Calculated properties

| Compound | Symmetry | Functional | Remark | Top optical phonon [cm-1] |
|---|---|---|---|---|
| AlFe4VSi2 | R-3m | vdW-DF3-opt2 | without LO-TO splitting | 383 |